{"formula": "Ta₂WMo₂Si₃", "sg": "C2/c", "case": "neutral tungsten on the tantalum site, 32-atom cell, from the pure elements", "xc": "r2SCAN+D3(BJ)+SOC", "remark": "doubtful: it includes the strain energy of another functional's geometry", "defect formation energy [eV]": 0.88}
{"formula": "Ba₇BiSb₂O₂", "sg": "I4/mmm", "case": "neutral vacancy on the barium sublattice (site 2 of 3), 24-atom cell, from the pure elements", "xc": "r²SCAN", "defect formation energy [eV]": 1.37}
{"formula": "Sc₄FeCo₃", "case": "(100) film, about 9 Å thick ({110} on the underlying cubic axes)", "xc": "PBEsol", "remark": "doubtful", "net moment [μB per atom]": 0.18}
{"formula": "ZrGe₃", "case": "(001) film, about 10 Å thick, with Y for the outermost Zr", "xc": "PBEsol", "work function [eV]": 4.02}